Simulation summary

formula; symmetry; case; theory; result
tetragonal WMoGeSi₃; #99; at a (001) biaxial strain of +0.75%; TPSS; N(E) within ~0.4 eV of EF 0.145 states/eV per atom
tetragonal Sc₄Mn₄PbSi₃; #107; -; r2SCAN+rVV10; "N(E) within ~0.4 eV of EF 0.639 states/eV per atom; degree of spin polarisation around EF -18.89 %; maximum site-projected spin moment 3.773 μ_B; ΔE_mix vs. P4/nmm ScMnPb and P4/nmm ScMnSi 64.47 meV/atom"
hexagonal ordered Sc₅Sb₁.₅As₁.₅; #189; P incorporated on the As sublattice, 1/6 substitution; HSE06; N(E) within ~0.4 eV of EF 0.582 states/eV per atom
monoclinic V₄CuAgGa₂; #6; -; r2SCAN+D3(BJ); "N(E) within ~0.4 eV of EF 0.641 states/eV per atom; ΔE_mix vs. P21/m V₂CuGa and P21/m V₂AgGa 13.48 meV/atom"
orthorhombic HfWTi₂O₈; #65; -; PBEsol; N(E) within ~0.4 eV of EF 0.528 states/eV per atom
trigonal Ta₅NbAs₃P₃; #156; neutral As vacancy (site 2 of 3), 36 atoms per supercell; r²SCAN; N(E) within ~0.4 eV of EF 0.259 states/eV per atom
monoclinic Ca₃Ni₇Zn₂; #12; In incorporated on the Zn sublattice, 1/6 substitution; r2SCAN+rVV10; N(E) within ~0.4 eV of EF 0.734 states/eV per atom
V2Mo2Ge3Si5; Amm2; W substituting for V (next to 3 Ge and 7 Si), 1 in 6; HSE06; N(E) within ~0.4 eV of EF 0.273 states/eV per atom
tetragonal Sr₂RuPt₃Ge₄; #115; Au incorporated on the Pt sublattice (4-fold site), 1/9 substitution; r2SCAN+rVV10; N(E) within ~0.4 eV of EF 0.407 states/eV per atom
tetragonal Mg₂HfIn; #123; Nb incorporated on the Hf sublattice, 1/8 substitution; BEEF-vdW; N(E) within ~0.4 eV of EF 0.459 states/eV per atom
monoclinic ScHf₂Cu₉; #12; Pd incorporated on the Cu sublattice (site 3 of 3), 1/27 substitution; HSE06; N(E) within ~0.4 eV of EF 0.591 states/eV per atom
triclinic Zn₂Pt₁₉Ag₁₅; #1; near configuration; r2SCAN+SOC; N(E) within ~0.4 eV of EF 0.638 states/eV per atom
orthorhombic RuCo₂Ni₃Al₆; #25; Ga incorporated on the Ni sublattice (next to 8 Al, 5 Ni and 1 Ru), 1/6 substitution; HSE06; "N(E) within ~0.4 eV of EF 0.203 states/eV per atom; degree of spin polarisation around EF 1.89 %; total magnetization of the cell 4.19 μ_B; maximum site-projected spin moment 1.326 μ_B"
monoclinic Rb₂NbBr₂I₄; #12; Se incorporated on the I sublattice (3-fold site), 1/16 substitution; r²SCAN; N(E) within ~0.4 eV of EF 0.635 states/eV per atom
triclinic La₆Ge₂Te₃S; #2; neutral La self-interstitial, 36 atoms per supercell; r2SCAN+SOC; N(E) within ~0.4 eV of EF 0.439 states/eV per atom
L12 TaRh₃; -; Cr incorporated on the Ta sublattice, 1/8 substitution; HSE06; "N(E) within ~0.4 eV of EF 0.420 states/eV per atom; degree of spin polarisation around EF 6.42 %"
tetragonal TaMo₂CrN₂; #99; neutral Ta on the Cr site, 24 atoms per supercell; PBEsol; "N(E) within ~0.4 eV of EF 0.433 states/eV per atom; degree of spin polarisation around EF 17.65 %; total magnetization of the cell 4.923 μ_B; maximum site-projected spin moment 1.823 μ_B"
LaAlPb2; P-3m1; -; PBEsol; "N(E) within ~0.4 eV of EF 0.556 states/eV per atom; highest zone-center phonon frequency of the computed cell 224.1 cm⁻¹"
tetragonal Sc₂Rh₄Pt₂B; #139; neutral Pt vacancy, 36 atoms per supercell; HSEsol; N(E) within ~0.4 eV of EF 0.520 states/eV per atom
rhombohedral Sc₂MoAl₃; #166; -; PBEsol; N(E) within ~0.4 eV of EF 0.742 states/eV per atom
hexagonal LaZrNi₄Ga₂; #187; -; LDA; N(E) within ~0.4 eV of EF 0.710 states/eV per atom
tetragonal Mg₆RhAg; #139; neutral Rh on the Mg site (13-fold site), 72 atoms per supercell; r2SCAN+D3(BJ); N(E) within ~0.4 eV of EF 0.357 states/eV per atom
cubic LaCo₂; #227; Rh incorporated on the Co sublattice, x_Rh = 25%; LDA; "N(E) within ~0.4 eV of EF 1.176 states/eV per atom; degree of spin polarisation around EF -38.48 %; total magnetization of the cell 1.556 μ_B; maximum site-projected spin moment 0.634 μ_B"
tetragonal La₂Pd₅Ge₂; #123; neutral La vacancy (12-fold site), 36 atoms per supercell; BEEF-vdW; N(E) within ~0.4 eV of EF 0.539 states/eV per atom